Computed values

With rev-vdW-DF2, we obtain for the elementary step MoF5* + B* → MoF4* + BF* on Mo(110) (remark: this method missed its lab check; a lower path, on which other bonds change too, may exist) an activation barrier from the separately adsorbed reactants of 1.15 eV.
With r2SCAN+rVV10//rev-vdW-DF2, we obtain for the elementary step *SiCH3 + *H → *CH4 + *Si on the Si-terminated (011) surface of IrSi (b < a < c setting) (remark: the same calculation in rev-vdW-DF2 missed its lab check) an activation barrier from the separately adsorbed reactants of 2.04 eV.
With RPBE//rev-vdW-DF2, we obtain for the conversion of ZnCl* + H* to Zn* + HCl* over the cobalt (0001) surface (remark: probably too high; only an estimate, as no saddle converged; the top lies below the separated reactants or products) an activation barrier from the separately adsorbed reactants of 1.56 eV.
With r2SCAN+rVV10//rev-vdW-DF2, we obtain for the reaction N(CH3)2* + N2H4* → HN(CH3)2* + NH2NH* on N-terminated ε-TaN(10-11) (remark: the same calculation in rev-vdW-DF2 missed its lab check) an activation barrier from the separately adsorbed reactants of 0.39 eV.
With RPBE//rev-vdW-DF2, we obtain for the Langmuir–Hinshelwood step RhCl(PF3)2* + Si* → Rh(PF3)2* + SiCl* on the (111) surface of Rh precovered with 10.2 Si per nm² (A = 1.57 nm²) (remark: an adsorbed state may be short-lived; it may split as it lands; the surface itself rearranges; the barrier may be too low, as DFT didn't follow the whole path) an activation barrier from the separately adsorbed reactants of 0.54 eV.
With rev-vdW-DF2, we obtain for the elementary step CH3C(C)CHC* + O* → CH2C(C)CHC* + OH* on Ru(0001) (remark: this method missed its lab check) an activation barrier from the separately adsorbed reactants of 1.48 eV.
Calculations on the reaction MoO2Cl2* + Si* → MoO2Cl* + SiCl* on Si-terminated hexagonal MoSi2(10-11) with optB88-vdW//rev-vdW-DF2 (remark: the same calculation in rev-vdW-DF2 missed its lab check) yield an activation barrier from the separately adsorbed reactants of 0.93 eV.
With rev-vdW-DF2, we obtain for the formation of TiCl* and HCl* from TiCl2* and H* on the Si-terminated (021) surface of C49-TiSi2 (lattice constants a < c < b) (remark: this method missed its lab check; only an estimate, as no saddle converged) an activation barrier from the separately adsorbed reactants of 1.44 eV.
With r2SCAN+rVV10//rev-vdW-DF2, we obtain for the reaction Sc(CH3CH(CH2)CH3)I2* + H* → ScI2* + CH3CH(CH3)CH3* on Al/Sc-terminated Al3Sc(111) (remark: the same calculation in rev-vdW-DF2 missed its lab check; the saddle is only one stage's, and another may be higher; DFT didn't follow the whole path) an activation barrier from the separately adsorbed reactants of 0.84 eV.
With optB88-vdW//rev-vdW-DF2, we obtain for the elementary step C2H5* + O* → C2H4* + OH* on Ir(111) (remark: the same calculation in rev-vdW-DF2 missed its lab check) an activation barrier from the separately adsorbed reactants of 1.29 eV.
With RPBE//rev-vdW-DF2, we obtain for the reaction of adsorbed NH3 with adsorbed F to produce adsorbed NH2 and HF on the Mo/N-terminated (001) surface of β-Mo2N (remark: the program warned about an electronic state; a lower minimum lies just before the saddle) an activation barrier from the separately adsorbed reactants of 1.39 eV.
Calculations on the AlH(CH3)2Cl* + Ir(CO)3* → Al(CH3)2Cl* + IrH(CO)3* step on the (110) surface of IrAl with mixed Al/Ir termination with RPBE//rev-vdW-DF2 (remark: a bond is so stretched that an adsorbate may be little more than its pieces) yield an activation barrier from the separately adsorbed reactants of 1.15 eV.
With optB88-vdW//rev-vdW-DF2, we obtain for the TaI5* + AlCl2* → TaI4* + AlCl2I* step on the (110) surface of Al3Ta with Al termination (remark: the same calculation in rev-vdW-DF2 missed its lab check; a lower minimum lies just before the saddle; the top lies below the separated reactants or products) an activation barrier from the separately adsorbed reactants of -0.15 eV.
With optB88-vdW//rev-vdW-DF2, we obtain for the reaction Al(N(CH3)2)* + H* → Al* + HN(CH3)2* on Al-terminated θ-CuAl2(001) (remark: the same calculation in rev-vdW-DF2 missed its lab check; the saddle is only one stage's, and another may be higher; DFT didn't follow the whole path) an activation barrier from the separately adsorbed reactants of 1.40 eV.
With rev-vdW-DF2, we obtain for the reaction HCl* + O* → OH* + Cl* on Ni/Si-terminated NiSi(111) (remark: this method missed its lab check; the top lies below the separated reactants or products) an activation barrier from the separately adsorbed reactants of -0.01 eV.
Calculations on the elementary step CH3NC(CH3)NCH2O* + O* → CH3NC(CH3)NCHO* + OH* on Cu(111) with optB88-vdW//rev-vdW-DF2 (remark: the same calculation in rev-vdW-DF2 missed its lab check) yield an activation barrier from the separately adsorbed reactants of 0.86 eV.
Calculations on the formation of HF* and H* from H2* and F* on the Si-terminated PtSi (011) facet in the b < a < c cell setting with r2SCAN+rVV10//rev-vdW-DF2 (remark: the same calculation in rev-vdW-DF2 missed its lab check) yield an activation barrier from the separately adsorbed reactants of 1.66 eV.
With rev-vdW-DF2, we obtain for the elementary step Ti(NH)F3* + H* → Ti(NH)F2* + HF* on N/Ti-terminated TiN(100) (remark: this method missed its lab check; freeing the products takes more than this barrier; only an estimate, as no saddle converged; a reactant or product has no intact minimum) an activation barrier from the separately adsorbed reactants of 1.64 eV.
With optB88-vdW//rev-vdW-DF2, we obtain for the surface step H2O* + F* ⟶ HF* + OH* on tetragonal WSi2(112) terminated by Si (remark: the same calculation in rev-vdW-DF2 missed its lab check; the surface itself rearranges) an activation barrier from the separately adsorbed reactants of 0.57 eV.
Calculations on the MoBr4* + SiH3* → MoBr3* + SiH3Br* step on the (110) surface of Mo3Si with Si termination with RPBE//rev-vdW-DF2 (remark: only an estimate, as no saddle converged) yield an activation barrier from the separately adsorbed reactants of 0.79 eV.
Calculations on the elementary step *Rh(CH2CHCH2)3 + *H → *Rh(CH2CHCH2)2 + *CH3CHCH2 on the Si-terminated RhSi(011) surface (MnP structure, b < a < c) with RPBE//rev-vdW-DF2 (remark: the saddle is only one stage's, and another may be higher; the barrier may be too low, as DFT didn't follow the whole path; DFT didn't follow the whole path) yield an activation barrier from the separately adsorbed reactants of 0.91 eV.
Calculations on the elementary step CH3N(C)CH2CHCH2* + O* → CH3N(C)CH2CCH2* + OH* on Ni(111) with RPBE//rev-vdW-DF2 yield an activation barrier from the separately adsorbed reactants of 1.44 eV.